Computed values

According to EV93, TiZrMo4 in F-43m has a density of states within about 0.2 eV of the Fermi level of 0.574 states/eV per atom.
At the GGA-PBEsol level, Lu2N in R-3m shows a density of states within about 0.2 eV of the Fermi level of 0.598 states/eV per atom, a mean Fermi velocity of 3.822 10⁵ m/s, a shear modulus (Hill average) of 53.82 GPa, a Young's modulus (Hill average) of 136.8 GPa, an elastic constant C11 of 218.2 GPa and an elastic constant C12 of 60.88 GPa.